Computed values

Crystal, Space group, Theory, Electron band mass [m₀]
triclinic C12H12CdI2N6, P-1, r2SCAN+rVV10, 7.50
RbCrGeSe3, P21/m, r2SCAN+rVV10, 0.77
monoclinic GaAg2SrF8, P2/m, r2SCAN, 4.50
orthorhombic K3TbGe3O10H2, Pnma, r2SCAN, 0.48
monoclinic YbO2F2, C2/m, r2SCAN+rVV10, 6.70
monoclinic WK2O3S, C2/m, r2SCAN, 3.90
orthorhombic VTiO4, Pmn2_1, r2SCAN+U, 1.80
monoclinic NdP5, P2_1/m, r2SCAN, 0.50
hexagonal NbLuN2, P6_3/mmc, r2SCAN, 0.37
monoclinic TiPbLiF6, Cc, r2SCAN+U, 16.00
monoclinic Ir4Sr7O15, P2_1, r2SCAN, 1.70
triclinic C10H12AgF3N2O2, P-1, r2SCAN+rVV10, 12.00